Simulation summary

## bare α-quartz SiO2(0001), closed by siloxane bridges, recoil ejection of Si from the surface, silicon at a depth of 0.63 Å from the slab's highest atom, attached through 4 Si–O bonds, recoiling perpendicularly outward, 0 K, 1.44 nm² cell
r2SCAN molecular dynamics results
remark: not checked against measurements
outward kinetic energy left to the Si once it has escaped (estimated after a recoil of 26.31 eV): 0.77 eV
outward kinetic energy left to the Si once it has escaped (estimated after a recoil of 29.42 eV): 4.76 eV

## bare Si(100), with buckled dimers (p(2×2)), recoil ejection of Si from the surface, kick along the outward normal to the Si atom, which has 3 Si-Si bonds to the surface and is outermost, 1.18 nm² cell at 0 K
r2SCAN molecular dynamics results
remark: not checked against measurements
outward kinetic energy left to the Si once it has escaped (estimated after a recoil of 8.431 eV): 0.73 eV
outward kinetic energy left to the Si once it has escaped (estimated after a recoil of 9.17 eV): 1.73 eV